{"formula": "CaCdSi2N4", "sg": "I-4", "xc": "PBEsol", "static dielectric constant": 12.8}
{"formula": "orthorhombic ZnSiN2", "sg": "Pna21", "case": "ε_biax = +0.5% in the (001) plane", "xc": "r2SCAN", "static dielectric constant": 9.5}